[DFT-r2SCAN] monoclinic Al7Ca3Ga4 [C2/m, monoclinic]: calculated band gap = 0.00 eV
[r2SCAN+rVV10] monoclinic Ba8PtRh2 [C2/m, monoclinic]: calculated band gap = 0.00 eV
[DFT-r2SCAN] cubic GeO8Sn6 [F-43m, cubic]: net moment = 0.00 μB/atom
[r2SCAN+rVV10] triclinic O8S2Te [P-1, triclinic]: energy of formation = -1.23 eV/atom
[r2SCAN+rVV10] RbBiO2 [Pbcm]: net moment = 0.00 μB/atom
[r2SCAN+rVV10, for the best-conducting or the mean polarisation] orthorhombic Ge3S6Te2 [Cccm, orthorhombic]: photon energy at which transitions between bands give an ε2 of 1 for the best-conducting or the mean polarisation = 0.58 eV, energy of the lowest plasmon for the best-conducting or the mean polarisation = 2.20 eV
[DFT-r2SCAN] LaZn10Al2 [Fmmm]: net moment = 0.00 μB/atom
[DFT-r2SCAN] orthorhombic CoGa2GeLi2Mn3Ni3 [Imm2, orthorhombic]: net moment = 1.05 μB/atom
[r2SCAN, harmonic] MnFeNi2B3 [Pnma]: lowest optical phonon at Γ (negative if imaginary) by r2SCAN = 88 cm⁻¹, highest phonon at Γ without the LO shift by r2SCAN = 829 cm⁻¹, lowest phonon among the waves that double the cell (negative if imaginary) by r2SCAN = 52 cm⁻¹, most imaginary phonon (negative, or 0 if there is none) by r2SCAN = 0 cm⁻¹, top of the phonon spectrum by r2SCAN = 829 cm⁻¹, mean phonon frequency by r2SCAN = 364 cm⁻¹
[DFT-r2SCAN] GdBiV2O8 [I-4m2]: density = 5.88 g/cm³, energy above competing phases = 2 meV/atom, cohesive energy = 5.88 eV/atom
[r2SCAN with independent particles and HSE06's gap] KBeInSiS4 [C2]: Abbe number = 10.8, spread of the onset of absorption between polarisations = 0.11 eV, electronic permittivity by independent particles = 4.92, limiting solar efficiency of a film 500 nm thick = 3.0 %, absorption coefficient at 589 nm = 0.00 per μm
[r2SCAN+U] triclinic Cu3K2O12Se4 [P-1, triclinic], temperature: 300: share of the heat-carrying phonons' scattering that is by four-phonon collisions at 300 K by the Boltzmann equation in r2SCAN+U = 22.0 %, free path beyond which half of the heat is carried at 300 K by the Boltzmann equation in r2SCAN+U = 11.1 nm
[r2SCAN+rVV10] monoclinic AgCdCs4SbSn [Cm, monoclinic], (11-1)-oriented surface (remark: may be polar): surface energy = 0.37 J/m2
[DFT-r2SCAN] monoclinic Ag2GeMgS4 [Pc, monoclinic], (101)-oriented surface: surface energy = 0.48 J/m2
[DFT-HSE06] orthorhombic GeMnO4 [Pmn21, orthorhombic]: calculated least direct gap = 2.19 eV
[phonons alone in r2SCAN, at 300 K] Sr2As [R-3m], spin-orbit: if heavy: phonon-limited resistivity at 300 K in r2SCAN, with any correction for spin-orbit coupling = 61.92 μΩ cm, mean free path of electrons at 300 K in r2SCAN, with any correction for spin-orbit coupling = 8.0 nm